Simulation summary

compound  space group  system  experiment  functional  result
ScHfPt2SnBi  P-4m2  -  -  r2SCAN meta-GGA  shear modulus of elasticity 58 GPa; Young's modulus of elasticity 151 GPa
ZnIn  R-3m  -  -  r2SCAN+rVV10, from the Fermi surface  mean plasma frequency 9.98 eV
monoclinic PdBaF5(100)  #15  -  -  r2SCAN meta-GGA  ionisation energy 7.49 eV
CaMg2P2  P-3m1  temperature: 300  -  HSE06 hybrid DFT  HSE06 lattice thermal conductivity κ_lat in the c direction at 300 K from the phonon Boltzmann equation 7.32 W m⁻¹ K⁻¹
hexagonal V2SrBaO6  #194  -  -  r2SCAN meta-GGA  bulk elastic modulus 139 GPa
KCa3N12  P6/mmm  -  -  r2SCAN meta-GGA  density ρ 2.53 g/cm³; E_compound − E_competing phases 14 meV/atom; cohesive energy 4.44 eV atom⁻¹; D(EF) 0.48 per eV per atom
orthorhombic Sc2O3  #33  -  Sc2O3 (Ia-3): formation enthalpy = -455.4 kcal/mol (298 K)  r2SCAN meta-GGA  E_f -3.77 eV atom⁻¹
monoclinic W2TeS3  #6  temperature: 300  -  Boltzmann equation in r2SCAN+rVV10  r²SCAN+rVV10 κl,avg at T = 300 K 34.75 W m⁻¹ K⁻¹; lattice thermal conductivity along the least conductive direction at 300 K (BTE, r2SCAN) 2.45 W m⁻¹ K⁻¹; lattice thermal conductivity anisotropy ratio κ_max/κ_min at 300 K (BTE, r2SCAN) 24.03; mean fractional phonon linewidth at T = 300 K from r²SCAN Boltzmann transport calculations 0.18 %; wave-like tunneling fraction of the lattice thermal conductivity at 300 K from the Boltzmann transport equation with r2SCAN 0.07 %
monoclinic SrB2C8  #15  temperature: 300  -  Boltzmann equation in r2SCAN  orientation-averaged phonon thermal conductivity at 300 K from r²SCAN Boltzmann transport calculations 51.43 W m⁻¹ K⁻¹; smallest principal value of the lattice thermal conductivity tensor at 300 K calculated with the r²SCAN functional 6.32 W m⁻¹ K⁻¹; lattice thermal conductivity anisotropy κ_max/κ_min at 300 K (r2SCAN) 13.0; mean relative phonon linewidth at 300 K (r2SCAN) 0.9 %; wave-like tunneling fraction of the lattice thermal conductivity at 300 K from the Boltzmann transport equation with r2SCAN 2.42 %
orthorhombic AlNaF4  #63  -  -  r2SCAN meta-GGA  optical permittivity ε_opt 1.83; min. optical phonon freq. (Γ point) 20 cm^-1; highest phonon frequency at Γ with the non-analytical term correction 754 cm^-1; summed width of the hyperbolic frequency windows 275 cm^-1; lowest polar phonon frequency 20 cm^-1
tetragonal MnZnS2  #122  -  -  r2SCAN meta-GGA  density ρ 3.74 g/cm³; E_compound − E_competing phases 10 meV/atom; cohesive energy 3.69 eV atom⁻¹
orthorhombic ZnCl2  #72  -  -  r2SCAN+rVV10  shear modulus of elasticity 5 GPa; Young's modulus of elasticity 14 GPa
Zr8PdAs  Amm2  -  -  a learned potential, on a structure that the potential relaxed and DFT didn't  volume after relaxation with a machine-learning interatomic potential instead of DFT 21.55 Å3/atom; MLIP formation energy (MLIP-relaxed structure, no DFT relaxation) -0.344 eV atom⁻¹; energy relative to competing phases from a machine-learning potential, on a geometry optimized with the potential but not with DFT 145 meV/atom
monoclinic AlInCd2Cs2Te6  #5  -  -  HSE06 hybrid DFT  V/N 40.2 Å3/atom
rhombohedral GaMgF3  #160  -  -  r2SCAN meta-GGA  electronic part of the relative permittivity at the r²SCAN level 3.11
cubic Y3S3Cl  #221  -  -  r2SCAN meta-GGA  lowest of the three principal plasma energies 4.66 eV; middle principal plasma frequency normalised by the highest 1; flat-surface absorptance averaged over the solar spectrum 48 %; visible light transmittance of a film 10 nm thick 83 %; plasmonic quality factor −ε1/ε2 at 633 nm 0.00; reflectivity R(λ = 633 nm) 10 %